crystal; system; method; remark; result
β-PbF2(111); ligand transfer F* + SiHCl(CH3)2 → Cl* + SiHF(CH3)2, which hands Cl to a top Pb atom (originally bonded to 7 F), 1.35 nm² cell; ωB97M-V//r2SCAN+rVV10; "not checked against measurements; may include a rearrangement of the surface; other bonds change too"; ΔE_rxn from the most strongly bound state found to the separated products 0.62 eV
indium gallium oxide (amorphous, 3 In per 1 Ga); "In atom (bonded to 5 O; to 6 O without the defect; 2.92 Å from the defect) at two interstitial H from a split H2 (charge 0; as one H on metal and a hydroxyl; the metals nearest to either H are In at 1.9 Å, In at 2.4 Å, Ga at 2.4 Å, In at 2.5 Å and In at 2.9 Å)"; r2SCAN; "not checked against measurements; a learned potential made the glass; with the core hole its sign may differ"; "initial-state In 1s core-level binding energy shift relative to the In average in the defect-free film 0.32 eV; change in the atom's initial-state In 1s binding energy on introducing the defect 0.29 eV"
gallium zinc oxide (amorphous, 1 Ga per 1 Zn); "Ga atom (bonded to 4 O; 2.82 Å from the defect) at an O vacancy holding one H (charge +1; as H on metal; the missing O was bonded to 3 Ga; nearest metals Ga at 1.9 Å, Ga at 2.4 Å, Ga at 2.8 Å, Zn at 2.9 Å and Zn at 3.4 Å)"; r2SCAN; "such values missed their lab check; a learned potential made the glass"; "⁷¹Ga quadrupole coupling constant (C_Q) -19.9 MHz; EFG tensor asymmetry 0.75"
F-covered Ta(110) (0.8 F atoms per nm² on the terrace); etch step *Ta + *F → TaF(g) (the Ta is an adatom, and takes F from the terrace), simulation cell with a 1.23 nm² cross-section parallel to the surface; transition-state theory on r2SCAN+rVV10; "not checked against measurements; a higher saddle may lie on the way; the products lie above the transition state"; "log10(k [s⁻¹]) of the activated step at 25 °C -0.1; log10(k [s⁻¹]) of the activated step at 250 °C 5.6; log10(k [s⁻¹]) of the activated step at 600 °C 8.6"
CH3CH(CH3)NH* → CH3CH(CH3)N* + H* step on the (101) face of Al/Cu-terminated θ-CuAl2; -; RPBE//rev-vdW-DF2; -; ETS − EIS, with the adsorbed reactant as initial state 1.51 eV
exchange reaction InH2(CH3)(g) + BH3(g) → InH3(g) + BH2CH3(g); -; ωB97M-V//ωB97X-D3(BJ); not checked against measurements; "molar reaction enthalpy ΔrH at T = 298 K -37.2 kJ/mol; ΔrG(100 °C, 1 bar) -35.7 kJ/mol; ΔrG(200 °C, 1 bar) -35.6 kJ/mol; ΔrG(300 °C, 1 bar) -35.5 kJ/mol; ΔrG(400 °C, 1 bar) -35.5 kJ/mol"
Ga-for-Mo substitution in amorphous MoN; averaged over sites; r2SCAN; a learned potential made the glass; "Bader charge of Ga 1.07 e; atoms-in-molecules (AIM) volume of Ga 10.6 Å³; m_Ga 0 μ_B; nearest-neighbour distance from Ga 1.96 angstrom"
amorphous In-Ga-Zn oxide (In:Ga:Zn = 1:1:4); hydroxyl's H at an O vacancy holding two H (charge +2); r2SCAN; "such values missed their lab check, which had only other elements; a learned potential made the glass; some sites aren't minima in HSE06"; "unsigned quadrupolar coupling C_Q of the ²H nucleus, average of 6 sites 0.263 MHz; smallest ²H NMR quadrupolar coupling magnitude C_Q in a set of 6 sites 0.229 MHz; ²H C_Q magnitude (max. of 6 sites) 0.301 MHz; site-to-site variation in the absolute ²H quadrupole coupling constant C_Q (1σ, 6 sites) 0.024 MHz"